[r²SCAN+rVV10] single Ir adatom on Ir(111) with a 3:1 Ir:Pd mixed surface layer (remark: the added element's arrangement is assumed): d_min(adatom–Ir) at the lowest-energy adsorption site = 2.42 Å, adsorption height at the most stable site, measured from the clean surface's topmost atom = 1.62 Å, atoms-in-molecules (AIM) charge at the lowest-energy site = -0.10 e, absolute value of the Hirshfeld-projected spin moment on the adatom, most stable site = 0.71 Bohr magnetons